Simulation summary

We ran DFT (r2SCAN) on the (011) surface of BaY2ZnO5 in Pnma and found that its surface energy γ is 1.07 J m⁻².
We ran DFT (r2SCAN) on the (201) surface of MoRh16Pt7 in Cm and found that its surface energy γ is 2.50 J m⁻².
We ran r2SCAN+rVV10 on the (010) face of wurtzite-stannite Cu₂CdSiSe₄ and found that its surface energy γ is 0.32 J m⁻².
We ran r2SCAN+rVV10 on the (10-11) face of Cd3 Cu2 P10 in R3m (remark: may be polar) and found that its surface energy γ is 0.87 J m⁻².
When the (10-10) face of NiAs-type NbS in P6₃/mmc is calculated with DFT (r2SCAN), the surface energy γ is 0.84 J m⁻².
When the (221) face of Al1 W2 in P4₂/mnm is calculated with DFT (r2SCAN), the surface energy γ is 2.95 J m⁻².
We ran r2SCAN+U+rVV10 on the (103) face of Cu1 Eu1 Gd1 O4 in I4mm and found that its surface energy γ is 1.31 J m⁻².
When the (001) face of Ca1 Ni2 Si2 in I4/mmm (no spin) is calculated with DFT (r2SCAN), the surface energy γ is 1.41 J m⁻².
When the (100) face of Ca1 Ge2 Pd5 in I4/mmm is calculated with DFT (r2SCAN), the surface energy γ is 0.93 J m⁻².
We ran DFT (r2SCAN) on the (10-10) surface of SrZnOSe in P63mc and found that its surface energy γ is 0.53 J m⁻².
When the (310) face of Ag1 Ni2 Zr2 in P4/mbm (no spin) is calculated with DFT (r2SCAN), the surface energy γ is 1.91 J m⁻².
We ran DFT (r2SCAN) on the (20-21) face of Ga1 Nb2 Ni3 in P6₃/mmc and found that its surface energy γ is 2.39 J m⁻².
When the (1-10) face of O24 Sr8 V1 Zr7 in P-1 is calculated with DFT (r2SCAN), the surface energy γ is 1.32 J m⁻².
When the (100) surface of Sc9In3N2 in P4/mmm is calculated with r2SCAN+rVV10, the surface energy γ is 1.55 J m⁻².
We ran DFT (r2SCAN) on the (010) face of Ba7 K1 O32 W8 in P1 and found that its surface energy γ is 0.43 J m⁻².
When the (201) face of Fe1 Ni1 V6 in Pm-3 is calculated with DFT (r2SCAN), the surface energy γ is 2.97 J m⁻².
When the (211) surface of Ba2Pd5Sn3 in Ibam is calculated with DFT (r2SCAN), the surface energy γ is 0.80 J m⁻².
When the (0001) face of Ba3 Co1 Nb2 O9 in P-3m1 is calculated with DFT (r2SCAN) (remark: may be polar), the surface energy γ is 1.43 J m⁻².
When the (011) face of Ga3 Mn1 N20 O56 in P1 is calculated with r2SCAN+rVV10, the surface energy γ is 0.20 J m⁻².
When the (111) face of O8 Ti1 W2 in C2/c is calculated with DFT (r2SCAN), the surface energy γ is 0.49 J m⁻².
When the (0001) face of Ir1 Pt1 Te3 in R-3m is calculated with r2SCAN+rVV10, the surface energy γ is 0.37 J m⁻².
When the (221) surface of GdCdIn2 in Cmcm is calculated with DFT (r2SCAN), the surface energy γ is 0.81 J m⁻².
We ran DFT (r2SCAN) on the (101) surface of Ag2HgSiSe3S in P1 and found that its surface energy γ is 0.27 J m⁻².
When the (110) face of Cu2 Hg1 Se4 Si1 in Pmn2₁ is calculated with DFT (r2SCAN), the surface energy γ is 0.20 J m⁻².